First-principles data

formula & space group & case & theory & E_vac − E_CBM [eV] \\
\hline
columbite-type MgV2O6(010) surface & #60 & terminated by 2 O, with 2 O, 2 O and MgV2 beneath, from the bulk band edges & r2SCAN & 6.05 \\